crystal & system & functional & remark & core-level O 1s binding energy (from the vacuum level of the adsorbate-free surface, calibrated to one measured line) [eV] & core-level O 1s binding-energy shift (relative to the substrate's own line) [eV] & initial-state part of the O 1s shift (relative to the substrate's own line) [eV] & final-state (screening) part of the O 1s shift (relative to the substrate's own line) [eV] \\
\hline
silanol-terminated SiO2 (α-cristobalite, (101) face) with 4.9 single ≡Si–OH sites per nm² & surface O atom (bonded to H and Si, and to Zr of the adsorbate; level with the adsorbate-free surface's top heavy atom) beside the adsorbed product of the step O-Zr(NEtMe)3* + H2O → O-Zr(NEtMe)2(OH)* + HNEtMe (earlier: Zr(NEtMe)4 binds at O-H and loses NEtMe as HNEtMe), θ = 0.61 nm⁻² & r2SCAN ΔSCF on r2SCAN+rVV10 geometries & its lab check passed, but had no case like this; the product may have lower forms & 538.95 & 0.98 & 0.80 & 0.18 \\